a 4-layer stack of MoSe2 in AbA CaC AbA BaB stacking (sites lettered from the bottom, anions in capitals) was studied in optB86b-vdW (remark: not checked against measurements), where its out-of-plane distance between the interfacial atomic planes of layers 1 and 2 from the bottom equals 3.168 Å, its out-of-plane distance between the interfacial atomic planes of layers 2 and 3 from the bottom equals 3.169 Å and its out-of-plane distance between the interfacial atomic planes of layers 3 and 4 from the bottom equals 3.172 Å.
the gas-phase reaction Ru(PhEt)(chd) → Ru(PhEt) + chd (PhEt: ethylbenzene, chd: 1,3-cyclohexadiene) was studied in rev-vdW-DF2//PBE0-D3(BJ) (remark: not checked against measurements), where its reaction enthalpy at 298 K equals 373.2 kJ/mol.
the gas-phase DEA reaction CdH2 + e⁻ → CdH + H⁻ was studied in ωB97M-V//ωB97X-D3(BJ) (remark: not checked against measurements), where its Eth (thermochemical, 0 K) equals 2.36 eV.
One impact of a neutral 25 eV Ar atom on (100)-oriented silicon with 13.5 × 10¹⁴ fluorine atoms/cm² added to its bare p(2×2) asymmetric-dimer surface (0° off-normal, 0 K slab, initial line of flight 0.72 Å from F (1.0 Å above z = 0) and 1.81 Å from Si (0.2 Å below), depth z positive into the slab from the outermost host atom) was studied in r2SCAN molecular dynamics (remark: one trajectory, not a mean), where its shortest projectile–atom distance in the 41 fs snapshot equals 2.16 Å, its shortest projectile–atom distance in the 55.1 fs snapshot equals 2.10 Å, its shortest projectile–atom distance in the 105 fs snapshot equals 2.77 Å, its shortest projectile–atom distance in the 158.2 fs snapshot equals 2.63 Å, its shortest projectile–atom distance in the 185.2 fs snapshot equals 2.78 Å and its shortest projectile–atom distance in the 238.8 fs snapshot equals 3.31 Å.
Within RPBE-D3//r2SCAN+rVV10, AlMe3 adsorbed on β-Si3N4(0001) with 6.0 F and 6.0 NH per nm² (coverage 0.67 per nm², intact) (remark: not checked against measurements; counts from the monomer, though the vapour can be largely dimers; at best metastable, as a reacted form is lower in r2SCAN+rVV10) is found to have a binding energy to the surface (negative if bound) of -0.58 eV.
the GaCl3 adsorption complex on an isolated two-dimensional MoS2 single layer (intact molecule, surface coverage 0.72 nm^-2) was studied in HSE06-D3//r2SCAN+rVV10 (remark: not checked against measurements; counts from the monomer, though the vapour can be largely dimers), where its binding energy to the surface (negative if bound) equals -0.96 eV.
An O atom (in Cl3OW; bonded to W, and to Ru of the surface) of reacted WOCl4 (split into Cl3OW (on Ru) and Cl (on Ru)) on adsorbate-free Ru(0001) (areal coverage of 0.99 per square nanometer) was studied in r2SCAN ΔSCF on r2SCAN+rVV10 geometries (remark: not checked against measurements; other products may be lower), where its ΔEB(O 1s) relative to W-bonded O in WOCl4 gas with the surface's pre-adsorption work function added equals -3.54 eV, its initial-state contribution to the O 1s core-level shift relative to O bonded to W in gas-phase WOCl4, with the work function of the adsorbate-free surface added equals -0.84 eV and its core-hole screening part of the O 1s CLS relative to O bonded to W in an isolated WOCl4 molecule, with the pre-adsorption surface work function added to the binding energy equals -2.70 eV.
Within r²SCAN, an In atom (bonded to 4 O; to 5 O without the defect; 2.33 Å from the defect) at an O vacancy holding one H (charge +1; as H on metal; the missing O was bonded to 1 In, 1 Ga and 2 Zn; nearest metals Ga at 1.9 Å, Zn at 2.0 Å, In at 2.3 Å, Zn at 2.6 Å and Ga at 3.5 Å) in underdense amorphous InGaZnO4 of density 5.53 g/cm³ (remark: not checked against measurements; a learned potential made the glass; without the cell's charged background, about 0.2 eV higher per unit of positive charge; with the core hole its sign may differ) is found to have an initial-state In 1s core-level binding energy shift relative to the In average in the defect-free film of 0.62 eV and an initial-state In 1s core-level binding energy shift relative to the same atom in the defect-free structure of 0.56 eV.